First-principles data

At the r2SCAN+rVV10 level, cobalt oxide (Co7O12) in R-3 shows a volume of 8.6 Å³ per atom.